DFT results

GGA-PBEsol predicts that AlGaP2 (P3m1) has a V/N of 20.3 Å^3/atom.
MACE-MPA-0 (machine-learned potential) predicts that SnCa3Se4 (Pmmm) has a V/N of 27.1 Å^3/atom.
GGA-PBE gives AlGaNP (P3m1) (-2% isotropic strain within the (0001) plane) a V/N of 15.0 Å^3/atom.
GGA-PBE predicts that CsS2O6 (R-3m) has a V/N of 11.5 Å^3/atom.
PET-OMat-S (machine-learned potential) predicts that GaFe3P (Pm-3m) has a V/N of 14.5 Å^3/atom.
GGA-PBEsol gives Ga4NPAs2 (R3m) a V/N of 19.1 Å^3/atom.
GGA-PBEsol predicts that TiNb3 (P2/m) has a V/N of 17.2 Å^3/atom.
GGA-PBEsol predicts that W3Ta3N4 (P4mm) (ε_[110] = -0.5%, uniaxial) has a V/N of 11.5 Å^3/atom.